Simulation summary

compound & system & functional & remark & e²qQ/h of ⁴⁷Ti [MHz] \\
\hline
anatase (titania) & substitutional vanadium on the titanium site, charge +2, spin 1/2, about C1 symmetry, nucleus: Ti with 6 O at 1.84 to 2.07 Å, 2.07 Å from the atom with the most spin & DD-PBE0 on HSE06 geometries & not checked against measurements; a lower, rearranged state exists & 20.7 \\